Calculated properties

Ti3Zn4Al2 (C2/m) | r2SCAN | Ti 3d PDOS at EF (states/eV/Ti atom) 1.31 | Zn 3d PDOS at EF (states/eV/Zn atom) 0.018 | Al 3p PDOS at EF (states/eV/Al atom) 0.13
HfNi6Sn (P4/mmm) | r2SCAN | Hf 5d PDOS at EF (states/eV/Hf atom) 0.10 | Ni 3d PDOS at EF (states/eV/Ni atom) 0.22 | Sn 5s PDOS at EF (states/eV/Sn atom) 0.020 | Sn 5p PDOS at EF (states/eV/Sn atom) 0.21
HgPtO2 (R-3m) | r2SCAN | Hg 5d PDOS at EF (states/eV/Hg atom) 0.005 | Pt 5d PDOS at EF (states/eV/Pt atom) 0.64 | O 2p PDOS at EF (states/eV/O atom) 0.21
La6NiZn5 (Immm) | r2SCAN | La 5d PDOS at EF (states/eV/La atom) 0.94 | La 4f PDOS at EF (states/eV/La atom) 0.11 | Ni 3d PDOS at EF (states/eV/Ni atom) 0.39 | Zn 3d PDOS at EF (states/eV/Zn atom) 0.013
MnGaGe (P4/nmm) | r2SCAN | Mn 3d PDOS at EF (states/eV/Mn atom) 0.70 | Ga 4s PDOS at EF (states/eV/Ga atom) 0.083 | Ga 4p PDOS at EF (states/eV/Ga atom) 0.25 | Ge 4s PDOS at EF (states/eV/Ge atom) 0.028 | Ge 4p PDOS at EF (states/eV/Ge atom) 0.19
Sc4Mg3Ru (P4/mmm) | r2SCAN | Sc 3d PDOS at EF (states/eV/Sc atom) 0.77 | Ru 4d PDOS at EF (states/eV/Ru atom) 0.11
YbHfP2 (R-3m) | r2SCAN | Yb 5d PDOS at EF (states/eV/Yb atom) 0.089 | Yb 4f PDOS at EF (states/eV/Yb atom) 1.06 | Hf 5d PDOS at EF (states/eV/Hf atom) 0.15 | P 3p PDOS at EF (states/eV/P atom) 0.12
Sr4Al3Ge (Pmm2) | r2SCAN | Sr 4d PDOS at EF (states/eV/Sr atom) 0.54 | Al 3p PDOS at EF (states/eV/Al atom) 0.79 | Ge 4s PDOS at EF (states/eV/Ge atom) 0.011 | Ge 4p PDOS at EF (states/eV/Ge atom) 0.28
ScPt5Zn4 (P4/mmm) | r2SCAN | Sc 3d PDOS at EF (states/eV/Sc atom) 0.76 | Pt 5d PDOS at EF (states/eV/Pt atom) 0.21 | Zn 3d PDOS at EF (states/eV/Zn atom) 0.008
La6PdAu2C (P21/c) | r2SCAN | La 5d PDOS at EF (states/eV/La atom) 1.13 | La 4f PDOS at EF (states/eV/La atom) 0.099 | Pd 4d PDOS at EF (states/eV/Pd atom) 0.13 | Au 5d PDOS at EF (states/eV/Au atom) 0.067 | C 2p PDOS at EF (states/eV/C atom) 0.19
TiFe6Sn6 (P6/mmm) | r2SCAN | Ti 3d PDOS at EF (states/eV/Ti atom) 0.87 | Fe 3d PDOS at EF (states/eV/Fe atom) 0.18 | Sn 5s PDOS at EF (states/eV/Sn atom) 0.017 | Sn 5p PDOS at EF (states/eV/Sn atom) 0.061
Sc4NbRh5 (P4/mmm) | r2SCAN | Sc 3d PDOS at EF (states/eV/Sc atom) 0.25 | Nb 4d PDOS at EF (states/eV/Nb atom) 1.65 | Rh 4d PDOS at EF (states/eV/Rh atom) 0.45
TaMo3Ga2C2 (P3m1) | r2SCAN | Ta 5d PDOS at EF (states/eV/Ta atom) 0.73 | Mo 4d PDOS at EF (states/eV/Mo atom) 0.89 | Ga 4s PDOS at EF (states/eV/Ga atom) 0.072 | Ga 4p PDOS at EF (states/eV/Ga atom) 0.19 | C 2p PDOS at EF (states/eV/C atom) 0.12
Nb2Rh6B (Fm-3m) | r2SCAN | Nb 4d PDOS at EF (states/eV/Nb atom) 0.24 | Rh 4d PDOS at EF (states/eV/Rh atom) 0.70 | B 2p PDOS at EF (states/eV/B atom) 0.060
BaCrRuP2 (I-4m2) | r2SCAN | Ba 5d PDOS at EF (states/eV/Ba atom) 0.27 | Cr 3d PDOS at EF (states/eV/Cr atom) 0.43 | Ru 4d PDOS at EF (states/eV/Ru atom) 0.58 | P 3p PDOS at EF (states/eV/P atom) 0.19
La6P3SeS2 (C2/m) | r2SCAN+rVV10 | La 5d PDOS at EF (states/eV/La atom) 0.55 | La 4f PDOS at EF (states/eV/La atom) 0.092 | P 3p PDOS at EF (states/eV/P atom) 0.063 | Se 4p PDOS at EF (states/eV/Se atom) 0.061 | S 3p PDOS at EF (states/eV/S atom) 0.055